With PBE0-D3(BJ)//ωB97X-D3(BJ), we obtain for the ionizing collision of an electron with a free SbO₂Cl molecule producing SbO₂ + Cl⁺ + 2e (remark: not checked against measurements) a 0 K thermochemical limit for the reaction of 15.46 eV.